Computed values

Q: What does GGA-PBEsol give for ordered TiIn$_{0.5}$Al$_{0.5}$ (No. 123)?
A: The volume is 17.1 Å³ per atom.